Simulation summary

## diamond-cubic Ge (Fd-3m, No. 227), Cu_Ge, at the measured lattice, charge -2, spin 1/2, about Cs symmetry, nucleus: Ge with 4 Ge at 2.44 to 2.46 Å, 6.0 Å from the atom with the most spin
HSE06 results
remark: probably depends on the cell's size; sensitive to the k-mesh; the isotropic part lacks core polarization
principal ⁷³Ge hyperfine value (smallest in size): -4.07 MHz
principal ⁷³Ge hyperfine value (middle in size): -4.11 MHz
principal ⁷³Ge hyperfine value (largest in size): -7.30 MHz